First-principles data

Calculations on a surface Cu atom (bonded to O; 2.8 Å below the adsorbate-free surface's top heavy atom; one of 4 alike) beside reacted AlMe2Cl (split into CH3AlCl (on Cu and O) and CH3O (with O from the slab, with no bond to the surface)) on Cu₂O(111) (clean surface) (adsorption density 0.81 nm⁻²) with r²SCAN ΔSCF on r²SCAN+rVV10 geometries (remark: its lab check passed, but had no case like this; another termination may be more stable; the surface is metastable, as it has a lower form; its calibration, in a metal, may not carry over; other products may be lower; less sure for a transition metal in a compound) yield an E_B(Cu 2p3/2) (adsorbate-free surface E_vac = 0, calibrated to one experimental line) of 937.56 eV.

Calculations on a surface Cu atom (bonded to 9 Cu, and to Ir of the adsorbate; 0.1 Å above the adsorbate-free surface's top heavy atom; one of 4 alike) beside intact adsorbed (1,3-cyclohexadiene)(methylcyclopentadienyl)iridium on clean Cu(111) surface (adsorption density 0.67 nm⁻²) with r²SCAN ΔSCF on r²SCAN+rVV10 geometries (remark: its lab check passed, but had no case like this; partly dissociated, with a bond stretched by over 18%) yield a Cu 2p3/2 binding energy (referenced to the Fermi level, calibrated to one measured line) of 932.44 eV, a Cu 2p3/2 binding energy shift relative to the substrate peak of -0.36 eV, an initial-state term of ΔE_B(Cu 2p3/2) relative to the substrate line of -0.40 eV and a Cu 2p3/2 core-level shift from the substrate line (final-state part only) of 0.04 eV.